DFT results

With DFT (r2SCAN), we obtain for Sc2CuB4O10 [P2_1/c, #14] (at T = 600 K) a lattice thermal conductivity (a) of 4.0 W/(m K), a lattice thermal conductivity (b) of 3.9 W/(m K) and a lattice thermal conductivity (c) of 5.1 W/(m K). Calculations on triclinic CaGe2O5 (at T = 600 K) with DFT (r2SCAN) yield a lattice thermal conductivity (a) of 3.8 W/(m K), a lattice thermal conductivity (b) of 3.9 W/(m K) and a lattice thermal conductivity (c) of 3.8 W/(m K). With r2SCAN+rVV10, we obtain for tin(IV) sulfide (SnS2) [R-3m, #166] (at T = 600 K) a lattice thermal conductivity of 4.8 W/(m K), an isotopically pure lattice thermal conductivity of 4.9 W/(m K), a lattice thermal conductivity in 100 nm grains of 3.7 W/(m K), a lattice thermal diffusivity of 2.8 mm²/s, an isochoric heat capacity of 1.75 MJ/(m³ K) and a heat capacity weighted anharmonic linewidth percent of frequency of 4.1. Calculations on Rb2LiCoH6 [P-3m1] (at 300 K) with DFT (r2SCAN) yield a lattice thermal conductivity (a) of 2.8 W/(m K), a lattice thermal conductivity (b) of 2.8 W/(m K) and a lattice thermal conductivity (c) of 6.5 W/(m K). With DFT (r2SCAN), we obtain for zinc iodate (Zn(IO3)2) [P2_1, #4] (at T = 300 K) a lattice thermal conductivity of 1.6 W/(m K), an isotopically pure lattice thermal conductivity of 1.6 W/(m K), a lattice thermal conductivity in 100 nm grains of 1.3 W/(m K), a lattice thermal diffusivity of 0.73 mm²/s, an isochoric heat capacity of 2.18 MJ/(m³ K) and a heat capacity weighted anharmonic linewidth percent of frequency of 3.4. With DFT (r2SCAN), we obtain for AgCoS2 (silver cobalt sulfide) [P6_3/mmc, #194] (at T = 300 K) a lattice thermal conductivity of 23 W/(m K), an isotopically pure lattice thermal conductivity of 23 W/(m K), a lattice thermal conductivity in 100 nm grains of 14 W/(m K), a lattice thermal diffusivity of 11 mm²/s, an isochoric heat capacity of 2.11 MJ/(m³ K) and a heat capacity weighted anharmonic linewidth percent of frequency of 7.1. Calculations on BaCu2CoSe4 (barium copper cobalt selenide) [Ama2, #40] (at T = 300 K) with DFT (r2SCAN) (remark: metallic, and in good metals electrons carry most of the heat; the lattice part leaves out scattering by electrons, so may be too high) yield a lattice thermal conductivity (a) of 1.4 W/(m K), a lattice thermal conductivity (b) of 1.3 W/(m K) and a lattice thermal conductivity (c) of 1.4 W/(m K). Calculations on layered RhLiO2 [R-3m, #166] (at T = 300 K) with DFT (r2SCAN) yield a lattice thermal conductivity (a) of 8.1 W/(m K), a lattice thermal conductivity (b) of 8.1 W/(m K) and a lattice thermal conductivity (c) of 2.8 W/(m K). With r2SCAN+rVV10, we obtain for Ga2Ag2TeSe3 [C2, #5] (at T = 300 K) a lattice thermal conductivity of 0.65 W/(m K), an isotopically pure lattice thermal conductivity of 0.66 W/(m K), a lattice thermal conductivity in 100 nm grains of 0.58 W/(m K), a lattice thermal diffusivity of 0.42 mm²/s, an isochoric heat capacity of 1.54 MJ/(m³ K) and a heat capacity weighted anharmonic linewidth percent of frequency of 5.3. Calculations on ZnSr2AsP [Cmc2_1, #36] (at T = 300 K) with r2SCAN+rVV10 yield a lattice thermal conductivity of 0.97 W/(m K), an isotopically pure lattice thermal conductivity of 0.97 W/(m K), a lattice thermal conductivity in 100 nm grains of 0.83 W/(m K), a lattice thermal diffusivity of 0.63 mm²/s, an isochoric heat capacity of 1.53 MJ/(m³ K) and a heat capacity weighted anharmonic linewidth percent of frequency of 6.2. With DFT (r2SCAN), we obtain for K2ZrB2O6 [R-3m, #166] (at T = 600 K) a lattice thermal conductivity of 2.0 W/(m K), an isotopically pure lattice thermal conductivity of 2.0 W/(m K), a lattice thermal conductivity in 100 nm grains of 1.9 W/(m K), a lattice thermal diffusivity of 0.73 mm²/s, an isochoric heat capacity of 2.79 MJ/(m³ K) and a heat capacity weighted anharmonic linewidth percent of frequency of 6.7. Calculations on CrGeS3 [P2_1/m, #11] (at T = 300 K) with r2SCAN+rVV10 yield a lattice thermal conductivity of 8.3 W/(m K), an isotopically pure lattice thermal conductivity of 8.5 W/(m K), a lattice thermal conductivity in 100 nm grains of 5.4 W/(m K), a lattice thermal diffusivity of 4.2 mm²/s, an isochoric heat capacity of 1.98 MJ/(m³ K) and a heat capacity weighted anharmonic linewidth percent of frequency of 0.88.